Simulation summary

Calculations on Pr2GeAs in Cmcm, no. 63 with r²SCAN (remark: 4f moments left out) yield a magnetization M of 0.00 μ_B/atom.
With HSE06, we obtain for Ba3Si4P6 in P21/m a computed smallest valence-to-conduction band separation at the same k-point of 1.05 eV, a computed fundamental gap including spin–orbit effects of 1.05 eV, a density of 3.75 g/cc and a ΔE vs. competing phases of -2 meV per atom.
With r²SCAN+rVV10, we obtain for AgCd3GaS5 (021) in P1, no. 1 (remark: a learned potential puts a cut that couldn't be used 0.07 J/m² lower) a CBM depth below vacuum (semi-local functional) of 4.70 eV and a semilocal IP of 6.14 eV.
Calculations on a neutral missing zinc atom (V_{Zn}) in Sr2PdZn in R3m, no. 160 (Zn-rich) with r²SCAN yield a ΔEf of 0.90 eV.
Calculations on Ag2InGaTe4 in I-4, no. 82 with r²SCAN yield a density of 5.84 g/cc, a ΔE vs. competing phases of 2 meV per atom and an atomisation energy per atom of 2.86 eV atom⁻¹.
With r²SCAN+rVV10, we obtain for La2CoC in Immm, no. 71 a magnetization M of 0.00 μ_B/atom.
Calculations on Mn5B6 in Cmmm, no. 65 with r²SCAN yield a volume of 8.2 Å³/atom.
Calculations on Zn2Mo3O8 in P6_3mc, no. 186 with r²SCAN yield an incompressibility of 192 GPa.